{"formula": "Te(101̄0)/AlAs(100)", "xc": "r²SCAN+rVV10", "ideal work of separation [J m-2]": 1.34, "d_min (film–substrate) [Å]": 2.56, "interface dipole [eV]": -1.09}
{"formula": "KAgO(110)/In₂Se₃(101̄0)", "xc": "r²SCAN+rVV10", "ideal work of separation [J m-2]": 0.482, "d_min (film–substrate) [Å]": 2.15, "interface dipole [eV]": -2.50}
{"formula": "tetragonal GeO₂(110)/BiInO₃(010)", "xc": "r²SCAN+rVV10", "ideal work of separation [J m-2]": 2.07, "d_min (film–substrate) [Å]": 1.81, "interface dipole [eV]": 1.75}
{"formula": "Ti₃Al(101̄0)/Ti(101̄0)", "xc": "r²SCAN+rVV10", "ideal work of separation [J m-2]": 4.81, "d_min (film–substrate) [Å]": 2.87, "ΔΦ (Ti₃Al relative to Ti) [eV]": -0.387}
{"formula": "MoC(101̄1)/Sb₂S₃(100)", "xc": "r²SCAN+rVV10", "remark": "this method failed a lab check: work of separation", "ideal work of separation [J m-2]": 1.74}
{"formula": "ZrGe₂(021)/PtCoO₂(0001)", "xc": "r²SCAN+rVV10", "ideal work of separation [J m-2]": 4.78, "d_min (film–substrate) [Å]": 2.28, "ΔΦ (ZrGe₂ relative to PtCoO₂) [eV]": -0.577}
{"formula": "P63mc CdSe(11-20) on P-3m1 La2O3(0001)", "xc": "r²SCAN+rVV10", "ideal work of separation [J m-2]": 0.641, "d_min (film–substrate) [Å]": 2.24, "interface dipole [eV]": 0.921}
{"formula": "Ge(110)/cubic PbTiO₃(100), coincidence cell 3", "xc": "r²SCAN+rVV10", "ideal work of separation [J m-2]": 0.806, "d_min (film–substrate) [Å]": 1.91, "interface dipole [eV]": 0.454}
{"formula": "Fm-3m Al(100) on Fm-3m SnF3(100)", "xc": "r²SCAN+rVV10", "remark": "this method failed a lab check: work of separation", "ideal work of separation [J m-2]": 0.386}
{"formula": "Mg₂Ge(110)/CuGaS₂(110)", "xc": "r²SCAN+rVV10", "ideal work of separation [J m-2]": 0.899, "d_min (film–substrate) [Å]": 2.40, "interface dipole [eV]": -0.815}
{"formula": "Pnma GdScO3(110) on R-3m Sr3V2O8(0001)", "xc": "r²SCAN+rVV10", "ideal work of separation [J m-2]": 1.67, "d_min (film–substrate) [Å]": 2.31, "interface dipole [eV]": 1.99}
{"formula": "SnF₃(110)/YNiBi(110), coincidence cell 2", "xc": "r²SCAN+rVV10", "ideal work of separation [J m-2]": 1.94, "d_min (film–substrate) [Å]": 2.12, "interface dipole [eV]": 1.26}